DFT results

According to r2SCAN, CuInO(PO4) [Pnma, No. 62] has a minimum P–O interatomic distance of 1.51 Å, a minimum Cu–O interatomic distance of 1.96 Å and a minimum In–O interatomic distance of 2.09 Å.
At the r2SCAN level, calcium hafnate (CaHfO3) [Imma, No. 74] shows a minimum Hf–O interatomic distance of 2.07 Å and a minimum Ca–O interatomic distance of 2.32 Å.
At the r2SCAN level, Na4ReO4N [I4, No. 79] shows a minimum Re–N interatomic distance of 1.71 Å, a minimum Re–O interatomic distance of 1.89 Å and a minimum Na–O interatomic distance of 2.26 Å.
According to r2SCAN, RbLi(BH4)2 [Cmc2_1, No. 36] has a minimum B–H interatomic distance of 1.22 Å, a minimum Li–H interatomic distance of 1.99 Å and a minimum Rb–H interatomic distance of 2.81 Å.
According to r2SCAN+U, CuNi2SbO6 [R3, No. 146] has a minimum Sb–O interatomic distance of 1.96 Å, a minimum Cu–O interatomic distance of 1.97 Å and a minimum Ni–O interatomic distance of 2.02 Å.
According to r2SCAN, YGa6 [P4/nbm] has a nearest-neighbour Ga–Ga distance of 2.43 Å and a minimum Y–Ga interatomic distance of 3.06 Å.
According to r2SCAN, CuIn3P2S2 [P-4m2] has a minimum Cu–S interatomic distance of 2.34 Å, a minimum In–S interatomic distance of 2.52 Å and a minimum In–P interatomic distance of 2.53 Å.
At the r2SCAN+U level, ZnMoF6 [R-3, No. 148] shows a minimum Mo–F interatomic distance of 1.97 Å and a minimum Zn–F interatomic distance of 2.02 Å.
According to r2SCAN+U, NaNiAsO4 [R-3] has a minimum As–O interatomic distance of 1.65 Å, a minimum Ni–O interatomic distance of 2.05 Å and a minimum Na–O interatomic distance of 2.21 Å.
According to r2SCAN, YNiP [P6_3/mmc, No. 194] has a minimum Ni–P interatomic distance of 2.24 Å, a minimum Y–Ni interatomic distance of 2.93 Å and a minimum Y–P interatomic distance of 2.95 Å.
At the r2SCAN level, BaMgB2O5 [P2_1/c, No. 14] shows a minimum B–O interatomic distance of 1.35 Å, a minimum Mg–O interatomic distance of 2.01 Å and a minimum Ba–O interatomic distance of 2.66 Å.
At the r2SCAN level, YAgO2 [R-3m, No. 166] shows a minimum Ag–O interatomic distance of 2.06 Å and a minimum Y–O interatomic distance of 2.28 Å.
According to r2SCAN+U, strontium iron niobate (Sr2FeNbO6) [P2_1/c, No. 14] has a minimum Nb–O interatomic distance of 1.98 Å, a minimum Fe–O interatomic distance of 2.02 Å and a minimum Sr–O interatomic distance of 2.56 Å.
According to r2SCAN, IrSbTe [P213] has a minimum Ir–Sb interatomic distance of 2.66 Å and a minimum Ir–Te interatomic distance of 2.69 Å.
According to r2SCAN, CaCu4As2 [R-3m, No. 166] has a minimum Cu–As interatomic distance of 2.43 Å and a minimum Ca–As interatomic distance of 3.00 Å.
At the r2SCAN level, tantalum pentoxide (Ta2O5) [Pmmn, No. 59] shows a minimum Ta–O interatomic distance of 1.86 Å.